Simulation summary

MACE-MPA-0 (machine-learned potential) gives Rb2KCu3As2 [R-3m] a Hill-averaged shear modulus GH of 5.12 GPa, a Hill-averaged Young's modulus of 14.16 GPa, a c11 of 33.81 GPa, a c12 of 10.59 GPa, a c13 of 13.99 GPa and a c33 of 37.28 GPa.
MACE-MPA-0 (machine-learned potential) gives MgSc2ZrO6 [R3, no. 146] a Hill-averaged shear modulus GH of 75.10 GPa, a Hill-averaged Young's modulus of 193.6 GPa, a c11 of 274.2 GPa, a c12 of 123.4 GPa, a c13 of 90.63 GPa and a c33 of 231.2 GPa.
PET-OMat-S (machine-learned potential) predicts that Cr4MgGa [P4/nmm, no. 129] (lattice parameters set to Cr4AlGa values) has a Hill-averaged shear modulus GH of 74.95 GPa, a Hill-averaged Young's modulus of 196.5 GPa, a c11 of 281.5 GPa, a c12 of 127.9 GPa, a c13 of 122.9 GPa and a c33 of 251.5 GPa.
PET-OMat-S+D3(BJ) (machine-learned potential) gives CaMnF6 [P312, no. 149] a Hill-averaged shear modulus GH of 20.88 GPa, a Hill-averaged Young's modulus of 54.10 GPa, a total energy with respect to the R-3 structure of 6.82 meV/atom, a ν_VRH of 0.296, a longitudinal sound speed in the polycrystalline material of 4.809 km s⁻¹ and a vt (polycrystal) of 2.590 km s⁻¹.
MACE-MPA-0 (machine-learned potential) predicts that TaCoNiAl5 [Pmm2, no. 25] (lattice parameters set to TaNbNiAl5 values) has a Hill-averaged shear modulus GH of 51.04 GPa, a Hill-averaged Young's modulus of 129.2 GPa, a ν_VRH of 0.265, a longitudinal sound speed in the polycrystalline material of 5.206 km s⁻¹, a vt (polycrystal) of 2.943 km s⁻¹ and a θD from the mean sound velocity of 392.8 K.
EAM (force field) predicts that Fe12NiPd3 [Pm-3m, no. 221] has a Hill-averaged shear modulus GH of 68.01 GPa, a Hill-averaged Young's modulus of 180.9 GPa, a c11 of 224.7 GPa, a c12 of 153.9 GPa, a c44 of 105.1 GPa and a ν_VRH of 0.330.
PET-OMat-S (machine-learned potential) gives Zr4NiPdP2 [Pm] a Hill-averaged shear modulus GH of 67.27 GPa, a Hill-averaged Young's modulus of 174.6 GPa, a ν_VRH of 0.298, a longitudinal sound speed in the polycrystalline material of 5.765 km s⁻¹, a vt (polycrystal) of 3.095 km s⁻¹ and a θD from the mean sound velocity of 396.3 K.
DFT-PBEsol gives RbAsCl4 [C2, no. 5] a Hill-averaged shear modulus GH of 1.73 GPa, a Hill-averaged Young's modulus of 4.85 GPa, a ν_VRH of 0.402, a longitudinal sound speed in the polycrystalline material of 2.006 km s⁻¹ and a vt (polycrystal) of 0.812 km s⁻¹.